Calculated properties

Zr2As (space group P-62m) by optB88-vdW → cell volume per atom 20.0 Å^3/atom
Zn3Pt3Zr2Hf (space group Amm2) by r²SCAN → cell volume per atom 17.3 Å^3/atom
Ti3Pt3Ge2Sn (space group I-4m2) by PBEsol → cell volume per atom 18.0 Å^3/atom
PdV8 (space group I4/mmm) by r²SCAN → cell volume per atom 13.4 Å^3/atom
Sr3As2 (space group P-3m1) by PBEsol → cell volume per atom 31.6 Å^3/atom
Fe6La3SiGe2 (space group C2/m) by PBEsol (remark: doubtful: it relaxed to a cell whose proportions differ from the given one's by over 8%) → cell volume per atom 18.1 Å^3/atom
ordered Mg0.5Cd0.5PtIn (space group P-4m2), under biaxial strain of -2% in the (001) plane by r²SCAN → cell volume per atom 21.1 Å^3/atom
ordered RhAsSe0.75S0.25 (space group Cm) by PBEsol → cell volume per atom 17.5 Å^3/atom
ordered Mg0.25Cd0.25Hg0.25Zn0.25Se (space group Pm) by optB88-vdW → cell volume per atom 27.6 Å^3/atom
Pt2RhSc (space group P4/mmm) by N12-SX → cell volume per atom 15.3 Å^3/atom
ordered Al0.5Ga0.5As0.5Sb0.5 (space group Cc) by HSE06 → cell volume per atom 25.9 Å^3/atom
Ta7NbMo4 (space group I4/mmm) by BEEF-vdW → cell volume per atom 17.4 Å^3/atom
SnAuIn (space group I4/mmm) by r²SCAN → cell volume per atom 23.3 Å^3/atom
CuBC4N4 (space group P-43m), under biaxial strain of -1.2% in the (111) plane by r²SCAN → cell volume per atom 15.5 Å^3/atom
SnGa2In (space group P4/mmm) by PBEsol → cell volume per atom 22.1 Å^3/atom
ordered Sb1.5P0.5As2Ga (space group Imm2) by PBEsol → cell volume per atom 26.7 Å^3/atom
SnRh5 (space group Cmmm) by mBEEF → cell volume per atom 14.4 Å^3/atom
ordered Hg0.2Zn0.8S0.8Se0.2 (space group Imm2) by PET-OMat-S (machine-learned potential) → cell volume per atom 22.1 Å^3/atom
CuIr2Hf3 (space group P4/mmm) by SevenNet-l3i5 (machine-learned potential) (remark: doubtful: it relaxed to a cell whose proportions differ from the given one's by over 8%) → cell volume per atom 17.4 Å^3/atom
L21 InPd2Mn by LAK → cell volume per atom 17.4 Å^3/atom
hexagonal Mn3Ge (space group P6_3/mmc) by MACE-MPA-0 (machine-learned potential) → cell volume per atom 11.9 Å^3/atom
GaZr3 (space group Pmmn) by SCAN+rVV10 → cell volume per atom 20.5 Å^3/atom
ordered Ba0.5Sr0.5ZnGe (space group P-3m1) by PBEsol → cell volume per atom 25.2 Å^3/atom
zinc-blende BeTe by PET-OMAD-S+D3(BJ) (machine-learned potential) → cell volume per atom 21.3 Å^3/atom